an isolated neutral Ga–Hf atom pair (lowest-lying state found, classical elastic scattering, repulsive part of the interaction, vs. relative kinetic energy) was studied in scalar-relativistic PBE0 (remark: not checked against measurements), where its σ_m at 100 eV equals 4.48 Å², its σ_m at 300 eV equals 2.85 Å², its σ_m at 1000 eV equals 1.62 Å² and its σ_m at 3000 eV equals 0.912 Å². Within scalar-relativistic LDA, an isolated neutral Mg–Cr atom pair (lowest-lying state found, classical elastic scattering, repulsive part of the interaction, vs. relative kinetic energy) (remark: not checked against measurements) is found to have a σ_m at 100 eV of 2.97 Å², a σ_m at 300 eV of 1.62 Å², a σ_m at 1000 eV of 0.732 Å² and a σ_m at 3000 eV of 0.333 Å². an isolated neutral Zr–Sb atom pair (lowest-lying state found, classical elastic scattering, repulsive part of the interaction, vs. relative kinetic energy) was studied in scalar-relativistic LDA (remark: not checked against measurements), where its σ_m at 100 eV equals 5.40 Å², its σ_m at 300 eV equals 3.38 Å², its σ_m at 1000 eV equals 1.87 Å² and its σ_m at 3000 eV equals 1.00 Å². an isolated neutral Cr–As atom pair (lowest-lying state found, classical elastic scattering, repulsive part of the interaction, vs. relative kinetic energy) was studied in scalar-relativistic LDA (remark: not checked against measurements), where its σ_m at 100 eV equals 3.69 Å², its σ_m at 300 eV equals 2.28 Å², its σ_m at 1000 eV equals 1.16 Å² and its σ_m at 3000 eV equals 0.588 Å². Within scalar-relativistic MP2, an isolated neutral In–Sb atom pair (lowest-lying state found, classical elastic scattering, repulsive part of the interaction, vs. relative kinetic energy) (remark: not checked against measurements; less sure, as one determinant describes the pair poorly) is found to have a σ_m at 300 eV of 3.59 Å². an isolated neutral S–Xe atom pair (lowest-lying state found, classical elastic scattering, repulsive part of the interaction, vs. relative kinetic energy) was studied in scalar-relativistic Hartree-Fock (remark: not checked against measurements), where its σ_m at 100 eV equals 4.81 Å², its σ_m at 300 eV equals 2.83 Å², its σ_m at 1000 eV equals 1.39 Å² and its σ_m at 3000 eV equals 0.658 Å². Within scalar-relativistic ωB97M-V, an isolated pair of neutral Sc and Hg atoms (lowest electronic state found, classical scattering by the repulsive part of the potential, by centre-of-mass energy) (remark: not checked against measurements) is found to have a σ_m at 100 eV of 4.65 Å², a σ_m at 300 eV of 2.86 Å², a σ_m at 1000 eV of 1.58 Å² and a σ_m at 3000 eV of 0.838 Å². an isolated neutral Nb–Lu atom pair (lowest-lying state found, classical elastic scattering, repulsive part of the interaction, vs. relative kinetic energy) was studied in scalar-relativistic ωB97M-V (remark: not checked against measurements), where its σ_m at 100 eV equals 4.79 Å², its σ_m at 300 eV equals 3.15 Å², its σ_m at 1000 eV equals 1.84 Å² and its σ_m at 3000 eV equals 1.03 Å². Within scalar-relativistic PBE0, an isolated pair of neutral Sr and Mo atoms (lowest electronic state found, classical scattering by the repulsive part of the potential, by centre-of-mass energy) (remark: not checked against measurements) is found to have a σ_m at 100 eV of 4.79 Å², a σ_m at 300 eV of 3.07 Å², a σ_m at 1000 eV of 1.67 Å² and a σ_m at 3000 eV of 0.865 Å². an isolated neutral V–Re atom pair (lowest-lying state found, classical elastic scattering, repulsive part of the interaction, vs. relative kinetic energy) was studied in scalar-relativistic r²SCAN (remark: not checked against measurements), where its σ_m at 100 eV equals 3.82 Å², its σ_m at 300 eV equals 2.57 Å², its σ_m at 1000 eV equals 1.51 Å² and its σ_m at 3000 eV equals 0.821 Å². an isolated neutral C–Ti atom pair (lowest-lying state found, classical elastic scattering, repulsive part of the interaction, vs. relative kinetic energy) was studied in scalar-relativistic LDA (remark: not checked against measurements), where its σ_m at 100 eV equals 1.85 Å², its σ_m at 300 eV equals 1.08 Å², its σ_m at 1000 eV equals 0.471 Å² and its σ_m at 3000 eV equals 0.187 Å². Within scalar-relativistic Hartree-Fock, an isolated pair of neutral Br and Ir atoms (lowest electronic state found, classical scattering by the repulsive part of the potential, by centre-of-mass energy) (remark: not checked against measurements) is found to have a σ_m at 100 eV of 4.90 Å², a σ_m at 300 eV of 3.21 Å², a σ_m at 1000 eV of 1.82 Å² and a σ_m at 3000 eV of 1.01 Å². Within scalar-relativistic LDA, an isolated neutral Rb–La atom pair (lowest-lying state found, classical elastic scattering, repulsive part of the interaction, vs. relative kinetic energy) (remark: not checked against measurements) is found to have a σ_m at 100 eV of 5.79 Å², a σ_m at 300 eV of 3.51 Å², a σ_m at 1000 eV of 1.87 Å² and a σ_m at 3000 eV of 0.994 Å². Within scalar-relativistic r²SCAN, an isolated neutral Cd–Au atom pair (lowest-lying state found, classical elastic scattering, repulsive part of the interaction, vs. relative kinetic energy) (remark: not checked against measurements) is found to have a σ_m at 100 eV of 5.72 Å², a σ_m at 300 eV of 3.74 Å², a σ_m at 1000 eV of 2.14 Å² and a σ_m at 3000 eV of 1.21 Å². Within scalar-relativistic r²SCAN, an isolated neutral Ni–Rh atom pair (lowest-lying state found, classical elastic scattering, repulsive part of the interaction, vs. relative kinetic energy) (remark: not checked against measurements) is found to have a σ_m at 100 eV of 3.83 Å², a σ_m at 300 eV of 2.45 Å², a σ_m at 1000 eV of 1.39 Å² and a σ_m at 3000 eV of 0.760 Å². Within scalar-relativistic CCSD(T), an isolated system of two neutral nitrogen atoms (lowest-lying state found, classical elastic scattering, repulsive part of the interaction, vs. relative kinetic energy) (remark: not checked against measurements; less sure, as one determinant describes the pair poorly) is found to have a σ_m at 1000 eV of 0.235 Å² and a σ_m at 3000 eV of 0.0776 Å².